First-principles data

1. SiO2 (amorphous, surface OH: 4.1 nm⁻²), band of the Si-O stretch of O bonded to Hf and Si (mixed with the symmetric Hf-O stretch of O bonded to Hf and Si; the highest in wavenumber of 3 such; one mode per cell) at the reacting site after the step O-H* + (O)2HfCl2* → (O)3HfCl* + HCl (earlier: HfCl4 binds at O-H and loses Cl as HCl, then the grafted group loses Cl as HCl to another O-H), 1.5 nm² cell: DFT (PBEsol) (remark: not checked against measurements; one small patch, and a learned potential made the glass; the product may have lower forms) infrared intensity per cell for polarization perpendicular to the surface 360 km/mol